Computed values

Compound  Case  Theory  Remark  ΔH_298K for the reaction [eV]
the reaction Ir(acac)3(g) + 57/4 O2(g) → Ir(s) + 9 CO2(g) + 6 CO(g) + 21/2 H2O(g)  acac: acetylacetonate  ωB97M(2) with measured sublimation enthalpies  the same calculation in ωB97M-V missed its lab check  -56.98